| compound | symmetry | case | functional | remark | result |
|---|---|---|---|---|---|
| LaTl2P2S7 | C2/m | neutral P vacancy (next to 4 S), 24-atom cell | DD-PBE0 | doubtful | calculated largest spacing between adjacent energy levels near the Fermi level 1.073 eV; net μ_spin per cell 0.000 μB; largest local magnetic moment (spin contribution) 0.000 μB |
| Au2Cu | P-62m | (10-10) surface, 19.5 Å film | DFT-r2SCAN | - | avg. NN distance r_NN 2.668 angstrom; distance between the top and bottom atomic planes of the slab 17.66 angstrom; smallest interatomic separation 2.615 angstrom |
| Ni4Pt4CoFe | P4mm, No. 99 | (110) face, 7.5 Å slab | DFT-HSE06 | - | net magnetic moment μ 1.14 μB/atom |
| ordered GaP0.25As0.375Sb0.375 | P3m1, No. 156 | neutral interstitial Sb, 48-atom host supercell, chemical potentials taken from the elemental phases | DFT-r2SCAN | doubtful: the cell, or its vacuum, may be too small for this result | energy of formation 3.83 eV |
| RhFe2Ti | F-43m, No. 216 | (110) face, 4.2 Å slab | PBEsol+DMFT | - | maximum long-time d-shell magnetic moment in the paramagnetic phase 2.491 μB; max. instantaneous d moment 2.736 μB |
| ReCr2O6 | P42/mnm | (101) surface, 8.0 Å film | DFT-PBEsol | - | work function 4.43 eV |
| Al2Cs2P2S | C2/m, No. 12 | (010) face, 9.9 Å slab | r2SCAN+SOC | - | specific surface energy 0.45 J/m^2 |
| Pd3RhTe6 | R3, No. 146 | Fe substitutional on Pd (site 2 of 3), 1 out of 12 | MACE-MPA-0 (machine-learned potential) | - | ΔE_sub 0.99 eV |
| Fe2BaSe4 | I4/m, No. 87 | (100) face, 3.8 Å slab | MVS | doubtful | work function 5.40 eV |
| Ti2PS2 | R-3m, No. 166 | 2D form, thickness 1 layer | HSE06+D3(BJ) | doubtful: it includes the strain energy of another functional's geometry | enthalpy of formation -1.34 eV per atom |
| Pd9TaMg2 | P4/mmm, No. 123 | neutral N interstitial defect, simulation box of 24 atoms | DFT-r2SCAN | - | near-Fermi-level density of states (DOS, window half-width ≈ 0.4 eV) 0.528 states/eV per atom |
| ordered Sb2Se0.5Te2.5 | Cm, No. 8 | neutral Se-on-Te antisite defect (site 3 of 5), 30-atom host supercell, chemical potentials taken from the elemental phases | LDA+SOC | doubtful: it includes the strain energy of another functional's geometry | energy of formation -0.17 eV |
| Cu2Au4Ni | I4/mmm, No. 139 | Cd substitutional on Au, 6.25% Cd doping | DFT-r2SCAN | - | near-Fermi-level density of states (DOS, window half-width ≈ 0.4 eV) 0.435 states/eV per atom |
| Rb2MgClBr3 | Immm | (100) surface, 7.5 Å film | PET-OMAD-S (machine-learned potential) | - | specific surface energy 0.20 J/m^2 |
| InAl2BN4 | P-42m | neutral Li interstitial, 64-atom cell, from the pure elements | DFT-r2SCAN | - | energy of formation 1.37 eV |
| ZrLu2O5 | Cmcm, No. 63 | (001) face, 16.1 Å slab | DFT-PBEsol | - | valence band maximum below the vacuum level 4.53 eV |
| Ni6Sc2B | Fm-3m, No. 225 | - | r2SCAN+SOC | doubtful: the average over energy may be far from the value at the Fermi level itself, and can even change the other way | near-Fermi-level density of states (DOS, window half-width ≈ 0.4 eV) 0.467 states/eV per atom |
| AlVO3 | P2_1/m, No. 11 | (100) face, 9.8 Å slab | PBEsol+U | not the ground state | largest local magnetic moment (spin contribution) 1.958 μB |
| Al3ZnTi2 | P6_3/mmc, No. 194 | (10-10) face, 13.3 Å slab | r2SCAN+rVV10 | - | near-Fermi-level density of states (DOS, window half-width ≈ 0.2 eV) 0.748 states/eV per atom |
| NiIrCaP2 | I-4m2, No. 119 | (100) face, 7.9 Å slab | optB88-vdW | - | specific surface energy 1.28 J/m^2 |
| In3RhMg12 | P4/mmm, No. 123 | neutral H interstitial defect, simulation box of 32 atoms | vdW-DF-cx | - | near-Fermi-level density of states (DOS, window half-width ≈ 0.4 eV) 0.414 states/eV per atom |
| IrZrAs | P-62m, No. 189 | - | DFT-PBEsol | - | c33 264.8 GPa; c44 69.24 GPa; ν (Hill average) 0.346; longitudinal wave velocity of the polycrystalline aggregate 4.995 km/s; aggregate shear-wave velocity V_S 2.422 km/s; θ_D from elastic constants 319.0 K |
| ReNb3Se8 | Cm, No. 8 | 2D form, thickness 1 layer | rVV10 | - | enthalpy of formation -0.60 eV per atom |
| Mo3WTa | I4mm, No. 107 | Zr substitutional on W, 1 out of 5 | PET-OMAD-S (machine-learned potential) | - | ΔE_sub -0.06 eV |